Computed values

r²SCAN+rVV10 run on orthorhombic rubidium silver copper chloride Rb₂AgCuCl₄ [Fddd, orthorhombic] finished: Rb-site Vzz = -4.99 ×10²¹ V/m², η of the EFG at Rb = 0.07, abs(CQ) for Rb = 16.1 MHz, highest zero-field quadrupole resonance frequency of the Rb nuclei = 8.06 MHz, Ag-site Vzz = 2.96 ×10²¹ V/m², η of the EFG at Ag = 0.33
r²SCAN+rVV10 run on rhombohedral thallium platinum sulfide TlPt₂S₃ [R-3m, rhombohedral] finished: Tl-site Vzz = -17.3 ×10²¹ V/m², η of the EFG at Tl = 0.00, S-site Vzz = -6.00 ×10²¹ V/m², η of the EFG at S = 0.15, abs(CQ) for S = 10.1 MHz, highest zero-field quadrupole resonance frequency of the S nuclei = 5.06 MHz
r²SCAN+rVV10 run on monoclinic sodium thallium beryllium fluoride NaTlBeF₄ [P2₁/m, monoclinic] finished: Be-site Vzz = 0.118 ×10²¹ V/m², η of the EFG at Be = 0.60, abs(CQ) for Be = 0.152 MHz, highest zero-field quadrupole resonance frequency of the Be nuclei = 0.080 MHz
r²SCAN run on orthorhombic Ti-Pd-In compound TiPdIn₂ [Cmcm, orthorhombic] finished: Ti-site Vzz = 0.49 ×10²¹ V/m², η of the EFG at Ti = 0.78, abs(CQ) for Ti = 2.92 MHz, highest zero-field quadrupole resonance frequency of the Ti nuclei = 0.586 MHz, Pd-site Vzz = -1.94 ×10²¹ V/m², η of the EFG at Pd = 0.55
r²SCAN run on Hf2GeSb [P63/mmc] finished: Hf-site Vzz = -7.24 ×10²¹ V/m², η of the EFG at Hf = 0.00, abs(CQ) for Hf = 590 MHz, highest zero-field quadrupole resonance frequency of the Hf nuclei = 126 MHz, Ge-site Vzz = 2.22 ×10²¹ V/m², η of the EFG at Ge = 0.00
r²SCAN+rVV10 run on monoclinic Cs₂GeS₄ [C2/m, monoclinic] finished: Ge-site Vzz = -10.7 ×10²¹ V/m², η of the EFG at Ge = 0.35, abs(CQ) for Ge = 50.9 MHz, highest zero-field quadrupole resonance frequency of the Ge nuclei = 8.41 MHz
r²SCAN+rVV10 run on trigonal indium tin selenide InSnSe [P-3m1, trigonal] finished: Se-site Vzz = -16.2 ×10²¹ V/m², η of the EFG at Se = 0.00
r²SCAN+rVV10 run on Rb2CuAuBr2Cl4 [I4/mmm] finished: Cl-site Vzz = 25.7 ×10²¹ V/m², η of the EFG at Cl = 0.04, abs(CQ) for Cl = 50.8 MHz, highest zero-field quadrupole resonance frequency of the Cl nuclei = 25.4 MHz
r²SCAN run on orthorhombic hafnium tantalum nitride HfTaN₃ [Pnma, orthorhombic] finished: Hf-site Vzz = -24.8 ×10²¹ V/m², η of the EFG at Hf = 0.46, abs(CQ) for Hf = 2018 MHz, highest zero-field quadrupole resonance frequency of the Hf nuclei = 423 MHz, Ta-site Vzz = -21.9 ×10²¹ V/m², η of the EFG at Ta = 0.99
r²SCAN run on orthorhombic HfZr₂NiRu₂Al₃ [Amm2, orthorhombic] finished: Hf-site Vzz = 13.4 ×10²¹ V/m², η of the EFG at Hf = 0.56, abs(CQ) for Hf = 1088 MHz, highest zero-field quadrupole resonance frequency of the Hf nuclei = 225 MHz, Zr-site Vzz = 5.00 ×10²¹ V/m², η of the EFG at Zr = 0.62
r²SCAN run on cubic strontium magnesium nitride Sr₆Mg₂N [Fm-3m, cubic] finished: Sr-site Vzz = -6.61 ×10²¹ V/m², η of the EFG at Sr = 0.00, abs(CQ) for Sr = 48.8 MHz, highest zero-field quadrupole resonance frequency of the Sr nuclei = 8.13 MHz, Mg-site Vzz = 0.00 ×10²¹ V/m², N-site Vzz = 0.00 ×10²¹ V/m²
r²SCAN+rVV10 run on Rb3AuI2 [Immm] finished: I-site Vzz = 1.14 ×10²¹ V/m², η of the EFG at I = 0.17, abs(CQ) for I = 19.0 MHz, highest zero-field quadrupole resonance frequency of the I nuclei = 5.66 MHz